First-principles data

Calculations on Al₄BiNP₂ (Pmm2) with HSE06 hybrid DFT yield an enthalpy of formation of -0.4 eV/atom.
With SCAN, we obtain for NaIn2GaI4 (P2/m) (remark: doubtful: it includes the strain energy of another functional's geometry) an enthalpy of formation of -0.8 eV/atom.
With HSE06 hybrid DFT, we obtain for ZrTiMo2N4 (Pmmm) (remark: doubtful: it includes the strain energy of another functional's geometry) an enthalpy of formation of -0.9 eV/atom.
With vdW-DF-cx, we obtain for AgAuS (P21/m) (remark: doubtful: it includes the strain energy of another functional's geometry) an enthalpy of formation of 0.0 eV/atom.
Calculations on GeO₈Sr₆ (Fm3̄m) with r2SCAN meta-GGA yield an enthalpy of formation of -2.8 eV/atom.
Calculations on CoHf₄Si (I422) with r2SCAN meta-GGA yield an enthalpy of formation of -0.4 eV/atom.
With RPA@r2SCAN, we obtain for GeKSb (R3m) an enthalpy of formation of -0.3 eV/atom.
Calculations on NbSe₆Sn₃Ta₂ (P6̄2m) with N12 yield an enthalpy of formation of -0.7 eV/atom.
With r2SCAN meta-GGA, we obtain for HgLi₂S₂Se₂Si (Fmm2) an enthalpy of formation of -0.9 eV/atom.
With r2SCAN+D3(BJ)-ATM, we obtain for NaORb₅STe (P4mm) (remark: doubtful: it includes the strain energy of another functional's geometry) an enthalpy of formation of -1.2 eV/atom.
Calculations on As₂B₂In₂PSb (Pm) with r2SCAN+SOC yield an enthalpy of formation of 0.2 eV/atom.
With r2SCAN meta-GGA, we obtain for Al₃P₂Sb (P4̄m2) an enthalpy of formation of -0.5 eV/atom.
Calculations on Al₄Co₃Pt (R3) with HSE06 hybrid DFT (remark: doubtful) yield an enthalpy of formation of -0.6 eV/atom.
With DFT-LDA, we obtain for AlB₂FeO₆ (R3̄) (remark: not the ground state; doubtful: it includes the strain energy of another functional's geometry) an enthalpy of formation of -2.5 eV/atom.
With r2SCAN meta-GGA, we obtain for CaGaN (P4₂/mmc) an enthalpy of formation of -0.5 eV/atom.
With DFT (PBEsol), we obtain for Ag₃AuP₂Sb₂Sr₄ (Imm2) an enthalpy of formation of -0.8 eV/atom.
With DFT (PBEsol), we obtain for Co₂Lu₂Mn (Immm) an enthalpy of formation of -0.2 eV/atom.
Calculations on SrGaH5 (P21) with DFT (PBEsol) yield an enthalpy of formation of -0.3 eV/atom.
With SCAN, we obtain for La2Ir (P-3m1) an enthalpy of formation of -0.7 eV/atom.
With r2SCAN+D4, we obtain for KLi₂PS₄ (I4̄2m) (remark: doubtful: it includes the strain energy of another functional's geometry) an enthalpy of formation of -1.2 eV/atom.
Calculations on HfIr2Si2 (I4/mmm) with DFT-LDA yield an enthalpy of formation of -0.9 eV/atom.
Calculations on barium tetrafluorostannate (Amm2) with PET-MAD-S 1.6 (machine-learned potential) yield an enthalpy of formation of -3.3 eV/atom.
Calculations on MgPtSc (I4mm) with PET-OMat-S (machine-learned potential) yield an enthalpy of formation of -0.8 eV/atom.
With r2SCAN-L, we obtain for Au₅Ca (F4̄3m) an enthalpy of formation of -0.4 eV/atom.